Simulation summary

CaAg2Au (112) (I4/mmm)
functional: r2SCAN
surface energy: 0.73 J/m2

Ac(CN2)Cl (P21/m)
functional: r2SCAN+rVV10
bulk modulus: 79 GPa

Ni8GaSn8O3(BO3)15 (R3)
functional: r2SCAN+U
remark: the magnetic order is undecided
largest atomic moment: 1.74 μB
magnetisation: 0.00 T
lead of parallel spins over the best other order: 0.0 meV per magnetic atom

Hf2InGa2 (P4/mbm)
functional: r2SCAN
net moment: 0.00 μB/atom

NaBi2FeO6 (P21)
functional: r2SCAN+U
net moment: 0.00 μB/atom

MgHgSi2As4 (I-4), Cu on Mg's site
functional: r2SCAN, against HSE06's band edges
defect's donor level, below the conduction-band bottom: 1.36 eV
defect's acceptor level, above the valence-band top: 0.49 eV
defect's deepest level, from the nearer band edge: 0.49 eV
peak of the defect's emission: 0.90 eV
defect's classical barrier to capture: 2.10 eV

Ba2AlGe2 (Immm), (231) surface
functional: r2SCAN
surface energy: 0.54 J/m2

Sc4PtTe (P21/m)
functional: r2SCAN
density: 6.34 g/cm³
energy above competing phases: 38 meV/atom
cohesive energy: 4.95 eV/atom
states at Fermi level: 0.67 per eV per atom

Bi6IrO12 (R-3)
functional: HSE06
computed least direct gap: 1.57 eV

rock-salt CaTe (Fm-3m)
functional: r2SCAN+rVV10
net moment: 0.00 μB/atom

Sc8C3N (10-17) (R-3m)
functional: r2SCAN+rVV10
surface energy: 1.85 J/m2

Nb4GaB (P4/mcc)
functional: r2SCAN
energy of formation: -0.46 eV/atom

TlSmW2O8 (C2/c)
functional: r2SCAN
energy of formation: -2.59 eV/atom

Ca2Pt2Si (Fdd2), neutral Pt monovacancy
functional: r2SCAN
change of the net moment by a vacancy: 0.00 μB

thallium tantalum selenide (Tl3TaSe4) (I-43m), (110)-oriented surface
functional: r2SCAN+rVV10
adsorption energy of whole H2 in the try's functional: -0.09 eV

Fe5Co6Al (123) (Immm)
functional: r2SCAN
surface energy: 2.66 J/m2

Sr14Nb6O29 (102) (P1)
functional: r2SCAN
surface energy: 0.92 J/m2

VIr2Al8 (Immm), neutral vanadium monovacancy
functional: r2SCAN with the RPA's correction
energy of a vacancy of V with the RPA's correction: 1.19 eV

Ba2Ta8O11 (I4/mmm)
functional: r2SCAN
density: 11.02 g/cm³
energy above competing phases: 85 meV/atom
cohesive energy: 7.23 eV/atom
states at Fermi level: 0.24 per eV per atom

BaPt2S3 (P41212)
functional: derived from a search for surface states (r2SCAN)
remark: may differ on a face or cut of like energy
share of the crystal's semilocal gap that the face keeps: 0.00 %

Ba2Sr(AsO4)2 (R-3m)
functional: r2SCAN
energy of formation: -2.51 eV/atom

CuPt-ordered Ga2AsP (R3m)
functional: a fit to the RPA's screening (on r2SCAN's bands)
inverse range of the screening: 1.23 Å⁻¹

PbTi2O6 (C2/m)
functional: G0W0@r2SCAN (with r2SCAN's spin-orbit coupling added)
computed least direct gap by G0W0 with spin-orbit coupling: 2.42 eV
computed excess of the least direct gap over the band gap by G0W0 with spin-orbit coupling: 0.22 eV

η-Nb3Cr3C
functional: PBEsol
energy of formation: -0.22 eV/atom